DFT results

Compound; Symmetry; Functional; Result
Ga3Al2P5; Cm; DFT (PBE); "lattice parameter a 6.745 angstrom; b-axis lattice constant 3.895 angstrom; c 16.04 angstrom"
Ca2ZnCoSi4O12; C2; PBE+U; largest local magnetic moment (spin contribution) 2.704 Bohr magnetons